First-principles data

Task: estimate the DFT (r2SCAN) result for NaZnSnBi in P212121.
Answer: V/N 28.1 Å^3/atom

Q: What does Boltzmann equation in PET-MAD, on a structure that the potential relaxed and DFT didn't give for GaAlO3 in C2/m (temperature: 300)?
A: The average κL at room temperature (MLIP, BTE) is 25.05 W m-1 K-1, the BTE-calculated κ_latt in the direction of easiest heat flow at room temperature (ML interatomic potential) is 33.83 W m-1 K-1, the min. principal κL (300 K, BTE, MLIP) is 18.25 W m-1 K-1, the lattice thermal conductivity anisotropy ratio κ_max/κ_min at room temperature (BTE, machine-learned potential) is 1.85, the MLIP-BTE average κ_lat at room temperature with no isotope scattering is 25.41 W m-1 K-1 and the mean relative phonon linewidth at room temperature (BTE, machine-learning potential) is 0.95 %.

Task: estimate the hybrid DFT (HSE06) result for TlCuZrSe3 in Cmcm.
Answer: calculated electronic band gap 1.05 eV

Task: estimate the hybrid DFT (HSE06) result for Cu2Ti3Nb2O12 in P21/c.
Answer: net spin moment 0.00 μB/atom

Task: estimate the Boltzmann equation in the hybrid HSE06 result for CaCrP2O7 in P-1.
Answer: off-diagonal fraction κOD/κL at 600 K from phonon Boltzmann transport at the HSE06 level 34.80 % and HSE06-BTE average phonon linewidth normalized by frequency at 600 K 5.13 %

Q: What does r2SCAN+U give for Nb6V3O11 in R-3m?
A: The compression modulus is 169 GPa.

Q: What does perturbation theory (r2SCAN) give for HgAsP in P41212 (temperature: 600, bands: hse06, carriers: electrons, doping: 19)?
A: The ε_inf specified in the AMSET settings is 13.3.

Q: What does DFT (r2SCAN) give for ordered Sn0.875Ge0.125Se2 in R-3m?
A: The heat of formation is -0.38 eV atom⁻¹.

Task: estimate the G0W0@r2SCAN (with r2SCAN's spin-orbit coupling added) result for Sr4Bi2Te in I-42d.
Answer: calculated direct QP gap (G₀W₀+SOC) 1.45 eV and calculated offset of the smallest direct gap above the band gap in G0W0 with SOC 0.00 eV

Q: What does DFT (r2SCAN) give for Cs5ScWO4(BO3)2(100) surface in P21?
A: The γ_surf is 0.22 J/m².

Task: estimate the DFT (r2SCAN) result for Li4LuSc3C2O4 in R3m.
Answer: shear elastic modulus 104 GPa and elastic modulus (E) 248 GPa

Q: What does DFT (r2SCAN) give for CuSi2BAs4 in I-4?
A: The V/N is 18.6 Å^3/atom.